Computed values

At the r2SCAN level, the Pd-Au-Zn compound PdAu₃Zn₄ [Pmma] shows a volume of 15.2 Å³/atom.